| compound | space group | case | functional | remark | result |
|---|---|---|---|---|---|
| CoCu | R-3m | (0001) face, 16.4 Å thin film | HSE06 hybrid DFT | - | work function 4.59 eV |
| CdZnGeO4 | I2_12_12_1 | neutral interstitial Ge, 28-atom host supercell, chemical potentials taken from the elemental phases | vdW-DF-cx | doubtful: it includes the strain energy of another functional's geometry | formation energy 2.46 eV |
| LaRhGa | P4/nmm | (100) face, 8.6 Å thin film | r2SCAN meta-GGA | - | surface energy 1.03 J/m² |
| Cd5ZnS6 | Pm | neutral interstitial Cd, 24-atom host supercell, chemical potentials taken from the elemental phases | HSE06 hybrid DFT | doubtful: it includes the strain energy of another functional's geometry | formation energy 3.33 eV |
| Co5Si | P4/mmm | (110) face, 3.6 Å thin film | HISS | - | computed band gap 0.00 eV |
| Ag3GaBi3S8 | R-3m | neutral Ag on the S site (6-fold site), cell size N_atoms = 30 | r2SCAN meta-GGA | - | mean outward shift of the defect site's first shell of neighbours 0.057 Å; largest shift of a host atom 0.186 Å |
| ordered BaMg2In1.5Ga0.5 | C222 | - | r2SCAN meta-GGA | - | density of states within about 0.4 eV of the Fermi level 0.590 states/eV per atom |
| Ba2ScTaO6 | Amm2 | neutral Ta interstitial, 30-atom cell, from the pure elements | MACE-MPA-0 (machine-learned potential) | - | formation energy 7.02 eV |